{"compound": "ordered Ti0.5Hf0.5Se2", "space_group": "P-3m1", "method": "DFT (r2SCAN)", "remark": "doubtful: so small a gap may close between the k-points", "theoretical band gap [eV]": 0.0}
{"compound": "CsInHf2O6", "space_group": "P4/mmm", "method": "DFT (PBE)", "enthalpy of formation [eV/atom]": -2.4}
{"compound": "tantalum sulfide TaS2", "system": "two-dimensional crystal, both in-plane lattice constants changed by +3%", "method": "DFT (PBEsol)", "remark": "without LO-TO splitting", "highest optical phonon frequency at Γ [cm^-1]": 358}
{"compound": "NiAs-type MoN", "space_group": "P63/mmc", "system": "+0.5% uniaxial strain along [0001]", "method": "DFT (PBEsol)", "density of states N(E) averaged over approximately EF ± 0.2 eV [states/eV per atom]": 0.799, "Fermi-surface average of vF [10⁵ m/s]": 3.655, "energy difference ΔE with respect to the unstrained lattice [meV per atom]": 0.283, "uniaxial stress (tension positive) [GPa]": 2.143}